Simulation summary

| Formula | Symmetry | Case | Theory | Remark | Result |
|---|---|---|---|---|---|
| SiH₂SiH₂ adsorbed on Ru/Si-terminated CsCl-type RuSi(110) | - | - | rev-vdW-DF2 | this method missed its lab check; a bond is so stretched that an adsorbate may be little more than its pieces | formation energy (against SiH4(g) and H2(g)) -1.92 eV |
| HfO₂:(Gd,F) in the polar Pca2₁ phase, 3.12% cation-site Gd and 1.56% anion-site F | - | no applied stress, random alloy modelled by one Hf₃₁GdO₆₃F SQS, single-domain, axis convention: 1 the longest axis, 3 parallel to P on the fluorite-referenced branch | r2SCAN+rVV10 | - | clamped-ion piezoelectric constant e33 0.60 C/m²; internal-strain part of the piezoelectric constant e33 -2.02 C/m²; clamped-ion elastic constant C33 447 GPa |
| Al(CH₃)₃ adsorbed on the Al-terminated Al₃Ti(110) surface | - | - | detailed balance with unit sticking on rev-vdW-DF2 | this method missed its lab check on binding energies; some starts fell apart, so it may be short-lived | log10 of the desorption rate constant in s⁻¹ (200 °C) 8.8; log10 of the desorption rate constant in s⁻¹ (300 °C) 10.4; log10 of the desorption rate constant in s⁻¹ (400 °C) 11.5 |
| amorphous InGaZnO_x (In/Ga/Zn molar ratio 2/1/1) | - | Zn atom (bonded to 3 O at 1.86 to 1.92 Å), quenched, defect-free, sample ID 7 | HSE06 on r2SCAN geometries | such values missed their lab check; a learned potential made the glass | quadrupole coupling C_Q of ⁶⁷Zn 52.3 MHz |
| α-cristobalite SiO₂(101) surface with 4.9 single silanol groups per nm² | - | C atom (in C3H9Al; bonded to 3 H and Al; C-Al 1.96 Å; one of 2 alike) of the adsorbed product of the step O-SiMe3* + Al2Me6 → O-Al2Me5* + SiMe4 (earlier: SiMe3(NMe2) binds at O-H and loses NMe2 as HNMe2), adsorbate coverage of 0.61 per nm² | PBEsol ΔSCF on r2SCAN+rVV10 geometries | its lab check passed, but had no case like this; the product may have lower forms | core-level C 1s binding energy (from the vacuum level of the adsorbate-free surface, calibrated to one measured line) 289.11 eV |
| am-Al₂O₃ with a surface OH concentration of 7.2 per nm² | - | surface O atom (bonded to H, and to C of the adsorbate; donating an H bond to O; 1.1 Å below the adsorbate-free surface's top heavy atom) beside reacted C2H2 (turned into C2H3O (with OH from the slab, on Al)), adsorbate coverage of 0.90 per nm² | r2SCAN+rVV10 | one small patch, and a learned potential made the glass; the surface is metastable, as it has a lower form; other products may be lower | bond length O-H 0.98 Å; bond length O-C (to the adsorbate) 1.38 Å; hydrogen-bond length from H to its acceptor (donated to O) 1.94 Å |
| the gas-phase dissociation AlMe(NH2) → AlMe + NH2 | - | - | CCSD(T)//ωB97X-D3(BJ) | not checked against measurements | bond dissociation energy at 0 K 2.95 eV |
| YCo2B2 | I4/mmm | averaged over orientations, single crystal with fully diffuse surfaces | PBEsol + a Boltzmann size-effect model | not checked against measurements; its bulk resistivity comes from a calculation that missed its lab check | square-wire resistivity at 295 K (5 nm wide) 43.2 μΩ cm; square-wire resistivity at 295 K (10 nm wide) 27.3 μΩ cm; square-wire resistivity at 295 K (20 nm wide) 19.3 μΩ cm; square-wire resistivity at 295 K (50 nm wide) 14.7 μΩ cm |
| OSG (SiCOH) with a Si-CH₂-Si to Si-O-Si ratio of 1:3 (Si₃₂C₁₆O₄₈H₃₂ cell) | - | one CO molecule, at one cell's bottleneck, in a ring of 12 Si, 3 C and 9 O atoms, centred 1.73 Å from the nearest atom of the undisturbed glass, closest contact C to H 2.29 Å | r2SCAN+rVV10 | the glass is a bond-switching model | length of the hop over the barrier 7.1 Å; largest net move of an atom of the glass in the hop over the barrier 0.5 Å; barrier of that single hop from its shallower side (at coarser settings) 0.34 eV; barrier of that single hop from its deeper side (at coarser settings) 0.41 eV |
| the reaction PF* → F* + P* on Si-terminated Mo3Si(110) | - | - | harmonic transition-state theory on r2SCAN+rVV10//rev-vdW-DF2 | the same calculation in rev-vdW-DF2 missed its lab check on barriers | log10 of the forward rate constant in s⁻¹ (200 °C) 12.3; log10 of the forward rate constant in s⁻¹ (300 °C) 12.4; log10 of the forward rate constant in s⁻¹ (400 °C) 12.4; log10 of the backward rate constant in s⁻¹ (300 °C, per site at unit coverages) -0.3 |
| InGaZnO₄ (amorphous) | - | H atom (neighbours In at 1.73 Å (which has 4 O); nearest O at 2.42 and 2.49 Å) at interstitial H (charge -1; as H on metal; nearest metals In at 1.7 Å, Ga at 2.4 Å, In at 2.6 Å, In at 3.1 Å and In at 3.2 Å) | HSE06 on r2SCAN geometries | such values missed their lab check, which had only other elements; a learned potential made the glass; usually not the lowest form at this charge | quadrupole coupling C_Q of ²H 0.065 MHz; field-gradient asymmetry η 0.10 |
| NH₃ on O-precovered Ru(0001) (5.9 O/nm²) | - | slab area 1.02 × 10⁻¹⁴ cm² per cell | rev-vdW-DF2 | - | shortest bond from adsorbate N to surface Ru 2.19 Å; N-H bond length within the adsorbate 1.03 Å |
| Au₂Y | I4/mmm, no. 139 | - | PBEsol + Boltzmann transport | the same calculation in r2SCAN missed its lab check | electron mean free path at 295 K, as ρλ over the phonon-limited resistivity (along a) 15.0 nm; electron mean free path at 295 K, as ρλ over the phonon-limited resistivity (along c) 15.9 nm; current-weighted electron mean free path at 295 K (along a) 16.0 nm; current-weighted electron mean free path at 295 K (along c) 16.8 nm |
| Pca2₁ HfO₂ with 3.12% Ca on cation sites, compensated by vacancies on 1.56% of O sites | - | Hf₃₁CaO₆₃ SQS (one configuration), (001) film strained biaxially by -2%, collective polarization reversal, anions crossing the cation planes, Pbcm-mediated | HSE06 on r2SCAN+rVV10 geometries | not checked against measurements | switching barrier 166.1 meV per formula unit |
| a-SiC:H with 42 at.% H (modeled as Si₄₀C₄₄H₆₀) | - | one He atom, at the minimum-energy site of one simulation cell, centre 2.31 Å from the closest atom of the guest-free glass, closest contact He···H = 2.35 Å | r2SCAN on r2SCAN+rVV10 geometries | not checked against measurements; the glass is a bond-switching model | solution energy (from the free gas, negative if bound) 0.04 eV |
| bixbyite diindium trioxide | Ia3̄, no. 206 | Ni_In defect, on In bonded to 6 O at 2.18 Å on average, magnetization 0 μB per cell at charge +1 and 1 μB per cell at charge 0 | r2SCAN + one-dimensional multiphonon theory with HSE06 coupling | other routes probably dominate; depends on where the coupling is taken; such values missed their lab check badly, and real capture can be far faster | direct multiphonon capture cross-section at 300 K (electron capture at charge +1) 7.1e-15 cm² |
| gas-phase dissociation BBr3(PMe3) → BBr2(PMe3) + Br | - | - | r2SCAN-D4//ωB97X-D3(BJ) | not checked against measurements | bond dissociation energy at 0 K 3.75 eV |
| (110) surface of silicon with every outermost atom terminated by a single hydrogen atom | - | etch step (*Si)(*SiH)2SiH + HF(g) + NH3(g) → (*Si)(*SiH)2SiF + H2(g) + NH3(g) (HF replacing H, with NH3 as the proton's relay), simulation box with 1.25 nm² in-plane area | transition-state theory on HSE06-D3(BJ)//r2SCAN+rVV10 | r2SCAN+rVV10 missed its lab check on barriers | log10 of the rate constant of crossing the barrier in s⁻¹ (from the adsorbed state, 25 °C) -4.5; log10 of the rate constant of crossing the barrier in s⁻¹ (from the adsorbed state, 250 °C) 2.0; log10 of the rate constant of crossing the barrier in s⁻¹ (from the adsorbed state, 600 °C) 5.5 |
| ZrCuGa | P63/mmc | r2SCAN structure | r2SCAN + spin-orbit coupling | the lattice has imaginary phonons at 295 K in one or more functionals | ballistic conductance per area (across the (0001) plane) 0.701 ×10¹⁵ S/m²; ballistic conductance per area (across the (10-10) plane) 0.616 ×10¹⁵ S/m²; ballistic conductance per area (across the (11-20) plane) 0.632 ×10¹⁵ S/m²; ballistic conductance per area (across the (10-11) plane) 0.689 ×10¹⁵ S/m² |
| 2H-WS2 | P63/mmc | Al on W's site | r2SCAN+rVV10 with HSE06 band edges | a charge may not be stable; this method missed its lab check | lowest stable charge -3 e |
| gas-phase reaction B(OiPr)3 → BH(OiPr)2 + Me2CO | - | - | PBE0-D3(BJ) | - | magnitude of the transition state's imaginary frequency 455 cm-1; C-H distance in the transition state (breaking bond) 1.870 Å; B-O distance in the transition state (breaking bond) 1.720 Å; B-H distance in the transition state (forming bond) 1.263 Å |
| neutral F atom interacting with a neutral W atom in vacuum | - | lowest-lying state found, measured from the free-atom dissociation limit | scalar-relativistic r2SCAN | not checked against measurements | interaction energy (0.5 Å apart) 967.1 eV; interaction energy (0.6 Å apart) 523.5 eV; interaction energy (0.7 Å apart) 289.1 eV |
| dissociation of adsorbed CH₃NC(CH₃)NCH into adsorbed CH₃NC(CH₃)NC and H on Rh(111) | - | - | harmonic transition-state theory on RPBE//rev-vdW-DF2 | no saddle, as the path falls straight to the products | log10 of the forward rate constant in s⁻¹ (200 °C) 9.8; log10 of the forward rate constant in s⁻¹ (300 °C) 10.3; log10 of the forward rate constant in s⁻¹ (400 °C) 10.8; log10 of the backward rate constant in s⁻¹ (300 °C, per site at unit coverages) 5.7 |
| amorphous In-Ga-Zn oxide (In:Ga:Zn = 1:2:1) | - | O atom (bonded to 3 In and 1 Ga; 3.60 Å from the defect) at an O vacancy holding two H (charge +2; as one H on metal and a hydroxyl; the missing O was bonded to 1 In, 2 Ga and 1 Zn; nearest metals Ga at 1.7 Å, Ga at 2.2 Å, In at 2.4 Å, Zn at 2.5 Å and Zn at 3.6 Å) | r2SCAN | not checked against measurements; a learned potential made the glass; without the cell's charged background, about 0.2 eV higher per unit of positive charge; with the core hole its sign may differ | initial-state O 1s binding-energy shift (relative to its element's mean in the defect-free film) 0.23 eV; initial-state O 1s binding-energy shift (relative to the same atom without the defect) 0.06 eV |